First-principles data

Within r2SCAN, Lu3YN4 [P63/mmc] is found to have an incompressibility of 148 GPa.

B2 Ca1 Ga2 O7 [R-3c] was studied in r2SCAN, where its incompressibility equals 105 GPa.

MgNbRhZn [F-43m] was studied in r2SCAN, where its incompressibility equals 153 GPa.

Li4NiSn4O12 [I212121] was studied in r2SCAN, where its incompressibility equals 97 GPa.

the silver telluride Ag₁₄Te [P4/nmm] was studied in r2SCAN+rVV10, where its incompressibility equals 97 GPa.

the scandium cobalt silicide ScCo₁₆Si₁₅ [R3] was studied in r2SCAN, where its incompressibility equals 229 GPa.

Within r2SCAN+rVV10, O15 Sr4 Ta4 [Cm] is found to have an incompressibility of 121 GPa.

Within r2SCAN, FeCo2Ni2Zn [P4/mmm] is found to have an incompressibility of 183 GPa.